First-principles data

Within AM05, cubic LuNiSb (F-43m, No. 216) (using the TiNiSb cell parameters) is found to have a net magnetic moment μ of 0.00 μB per atom.